Rb₂TaSI₅ (I4mm, tetragonal) by HSE06 hybrid DFT → ΔE_f -1.17 eV/atom
Ag₂CuGaF₆ (C2/m, monoclinic) by PBEsol+D3(BJ) → ΔE_f -1.56 eV/atom
SnPb₄Se₂Te₃ (R3m, rhombohedral) by DFT (PBEsol) → ΔE_f -0.42 eV/atom
WTlOI₂Br₂ (C2/m, monoclinic) by HSE06 hybrid DFT (remark: doubtful: it includes the strain energy of another functional's geometry) → ΔE_f -0.83 eV/atom
BaSr2CaS4 (Cmmm) by SevenNet-l3i5 (machine-learned potential) → ΔE_f -2.12 eV/atom
LaPtCu4 (P-6m2) by PET-OMAD-S (machine-learned potential) → ΔE_f -0.31 eV/atom
Sc3WO (Pm-3m) by r2SCAN+D3(BJ) → ΔE_f -1.15 eV/atom
Sn₂TiS₃Se₃ (P3m1, trigonal) by rVV10 → ΔE_f -0.65 eV/atom